Crystal; Theory; Remark; Hf-N distance in the transition state (breaking bond) [Å]; Magnitude of the transition state's imaginary frequency (rigid slab) [cm-1]; Net Bader charge on the adsorbate in the transition state [e]; Zero-point correction to the forward barrier [eV]
reaction Hf(N(CH3)2)(NH3)* → Hf(N(CH3)2)* + NH3* on Hf/N-terminated HfN(100); rev-vdW-DF2; the program warned about an electronic state; 2.73; 157; 0.01; -0.01